DFT results

Formula  Symmetry  System  Theory  Remark  Result
AlCo6Ga  P4/mmm  (1,1) superlattice  DFT-PBEsol  -  magnetic moment 0.92 μB/atom
TiRh4ZnCdAl  P4/mmm  1 + 1 superlattice  PET-MAD-S 1.6 (machine-learned potential)  -  bulk modulus 175 GPa
CoMnZn2  P4/mmm  -  hybrid DFT (HSE06)  -  magnetic moment 1.39 μB/atom
Nb5Pd  P4/mmm  -  AM05  -  theoretical band gap 0.00 eV
In2SSe  Pmn2_1  (2,2) superlattice  hybrid DFT (HSE06)  -  onset of strong absorption (10 per μm) 2.469 eV; reflectance at 589 nm 30.45 %; refractive index at 589 nm 3.461; extinction coefficient at 589 nm 0.062; refractive index at 193 nm 1.699; extinction coefficient at 193 nm 2.025
Ba2Ga6GeSi  Aem2  (2,2) superlattice  BEEF-vdW  -  theoretical band gap 0.00 eV
Co2NbPt2Ru2Ta  Pmmm  (2,2) superlattice  DFT-PBEsol  -  formation energy -0.42 eV/atom
AlBi2GaSn  P4/nmm  (1,1) superlattice  hybrid DFT (HSE06)  doubtful: it includes the strain energy of another functional's geometry  formation energy 0.19 eV/atom
MgCu2SnTe4  P-42m  -  DFT (r2SCAN)  -  lattice constant a 6.218 Å; lattice constant c 6.198 Å; density 5.408 g/cm³; mean distance to the nearest neighbour 2.641 Å; mean distance from Cu to its 4 nearest neighbours 2.587 Å
NbAlCo4  F-43m  1 + 1 superlattice  DFT-PBEsol  -  theoretical band gap 0.00 eV
AsMnTe2  R-3m  (2,2) superlattice  PBEsol+DMFT  -  largest lasting moment of a d shell in the paramagnet 3.764 μB; largest instantaneous moment of a d shell 3.871 μB
NiPt2Zn  P4/mmm  -  DFT-PBEsol  -  theoretical band gap 0.00 eV